r2SCAN meta-GGA predicts that Ca2Ir2ZnSn3 (Cm, No. 8) has a mean Bader charge (Ca) of 1.40 e, a mean Bader charge (Ir) of -1.59 e, a mean Bader charge (Zn) of 0.09 e and a mean Bader charge (Sn) of 0.10 e. r2SCAN meta-GGA gives ZnGa4 (P-421c, No. 114) a quadrupole coupling size (Ga) of 13.0 MHz and a highest NQR line (Ga) of 7.19 MHz. r2SCAN meta-GGA predicts that Sr2Pt4Zn3In (P-4m2, No. 115) has a mean Bader charge (Sr) of 1.44 e, a mean Bader charge (Pt) of -1.12 e, a mean Bader charge (Zn) of 0.34 e and a mean Bader charge (In) of 0.57 e. r2SCAN meta-GGA gives Ca3Tm2UN6 (C2/m, No. 12) an electrons per atom (filled shells, N 2p) of 4.3 and a band centre from the valence band top (filled shells, N 2p) of -1.33 eV. r²SCAN+rVV10 predicts that BaGd2S4 (Pnma, No. 62) has a calculated least direct gap of 2.07 eV. r2SCAN meta-GGA predicts that TaNb2VN (P4/mmm, No. 123) has a states at the Fermi level per eV per atom of its element (Ta 5d) of 0.46, a states at the Fermi level per eV per atom of its element (Nb 4d) of 0.37, a states at the Fermi level per eV per atom of its element (V 3d) of 0.52 and a states at the Fermi level per eV per atom of its element (N 2p) of 0.033. r2SCAN meta-GGA predicts that C14 TaCr2 has a states at the Fermi level of 0.76 per eV per atom. r2SCAN meta-GGA gives InIrS (Pmn21, No. 31) a bulk over shear modulus of 1.89, a longitudinal sound speed of 4.41 km/s, a transverse sound speed of 2.46 km/s, a mean sound speed of 2.74 km/s, a Debye temperature of 308 K and a minimum lattice thermal conductivity of 0.74 W/(m K). r²SCAN+U+rVV10 predicts that K2Co(C2O4)2·6H2O (P21/c) has a mean Bader charge (K) of 0.89 e, a mean Bader charge (Co) of 1.46 e, a mean Bader charge (H) of 0.62 e, a mean Bader charge (C) of 1.75 e and a mean Bader charge (O) of -1.27 e. r2SCAN meta-GGA gives Sc8CN3S3 (R-3m, No. 166) a volume of 15.1 Å³ per atom. r2SCAN meta-GGA gives Ti2Fe2CoRhGa2 (P-4m2, No. 115) an elastic constant (C11) of 359 GPa, an elastic constant (C12) of 88.4 GPa, an elastic constant (C13) of 117 GPa, an elastic constant (C33) of 342 GPa, an elastic constant (C44) of 136 GPa and an elastic constant (C66) of 111 GPa. r²SCAN+rVV10 shifted to the HSE06 gap gives Sr3SbN (P63/mmc) a calculated onset above band gap of 0.06 eV, an onset of direct absorption at 10 per μm of 2.25 eV, a direct absorption at 589 nm of 9.2 per μm and an efficiency of an ideal solar cell 0.5 μm thick by direct absorption of 29.4 %. r2SCAN meta-GGA gives Pb4LaSb3O13 (R3m, No. 160) a mean electron effective mass of 0.40 electron masses. r2SCAN meta-GGA predicts that Sc2CoAu (P4/mmm, No. 123) has a mean Bader basin volume (Sc) of 11.0 Å³, a mean Bader basin volume (Co) of 21.4 Å³ and a mean Bader basin volume (Au) of 26.7 Å³. r2SCAN meta-GGA gives Ca2Ir2Si2C (C2/m, No. 12) an elastic constant (C46) of 0.2 GPa. r2SCAN meta-GGA predicts that Y5Ga2 (C2/c, No. 15) has a states at the Fermi level per eV per atom of its element (Y 4d) of 0.51, a states at the Fermi level per eV per atom of its element (Ga 4s) of 0.007 and a states at the Fermi level per eV per atom of its element (Ga 4p) of 0.13. r2SCAN meta-GGA gives Pb4MnSb6S14 (P21/c) a sizes of spin moments (with spin-orbit coupling, Mn) of 4.25 μB. r²SCAN+rVV10 gives Ir3AuBi8 (R-3, No. 148) a reflectance (450 nm) of 58 %, a reflectance (550 nm) of 61 %, a reflectance (633 nm) of 61 % and a reflectance (650 nm) of 61 %. r2SCAN meta-GGA gives Nb12PtSn3 (Pmmm, No. 47) an electrons per atom (filled shells, Nb 4d) of 4.3, a band centre from the Fermi level (filled shells, Nb 4d) of -1.99 eV, an electrons per atom (filled shells, Pt 5d) of 8.7, a band centre from the Fermi level (filled shells, Pt 5d) of -4.34 eV, an electrons per atom (filled shells, Sn 5s) of 1.2 and a band centre from the Fermi level (filled shells, Sn 5s) of -8.50 eV. r2SCAN meta-GGA gives MoRh6In (P4/mmm, No. 123) a quadrupole coupling size (In) of 64.5 MHz and a highest NQR line (In) of 10.8 MHz. r2SCAN meta-GGA predicts that Pt3O4 (platinum(II,IV) oxide) (Pm-3n, No. 223) has a colour CIELAB (L*) of 61, a colour CIELAB (a*) of -17, a colour CIELAB (b*) of -4 and a colour CIELAB (C*) of 17. r²SCAN+rVV10 predicts that Cs6TlAs3 (P21/m) has a calculated least direct gap of 1.00 eV and a calculated band gap with spin-orbit coupling of 0.98 eV. r²SCAN+rVV10 predicts that C6H12N2O2S (P-1, No. 2) has an elastic constant (C11) of 24.2 GPa, an elastic constant (C12) of 6.7 GPa, an elastic constant (C13) of 9.8 GPa, an elastic constant (C22) of 33.0 GPa, an elastic constant (C23) of 6.3 GPa and an elastic constant (C33) of 23.1 GPa. r²SCAN+U gives NaMnGeF5 (C2/c, No. 15) an electrons per atom (filled shells, F 2p) of 5.7 and a band centre from the valence band top (filled shells, F 2p) of -4.13 eV.